According to r2SCAN, K2Ce(BO3)2 (R-3m, #166) has an electrons' least distance to the next band, among the states near their edge of 0.17 eV and a holes' least distance to the next band, among the states near their edge of 0.34 eV. At the r2SCAN level, CsPb2Ta3O10 (Amm2, #38) shows an electrons' least distance to the next band, among the states near their edge of 0.00 eV and a holes' least distance to the next band, among the states near their edge of 0.17 eV. At the r2SCAN+rVV10 level, Mn2I3Br (P3m1, #156) shows an electrons' least distance to the next band, among the states near their edge of 0.66 eV and a holes' least distance to the next band, among the states near their edge of 0.00 eV. According to r2SCAN, TlBa2Nb3O10 (P4/mmm, #123) has an electrons' least distance to the next band, among the states near their edge of 0.48 eV, a holes' least distance to the next band, among the states near their edge of 0.00 eV, a distance from the electrons' edge to the other spin's of 0.00 eV and a distance from the holes' edge to the other spin's of 0.00 eV.